DFT results

Within HSE06 ΔSCF on r²SCAN geometries, the vacancy-F pair (V_Ga–F_N) in GaN (charge -1, atom: F with 3 Ga at 2.06 to 2.09 Å, part of the defect) (remark: such values missed their lab check, which had only other elements) is found to have a F 1s core-level shift with respect to F_N in the +2 charge state of -1.21 eV.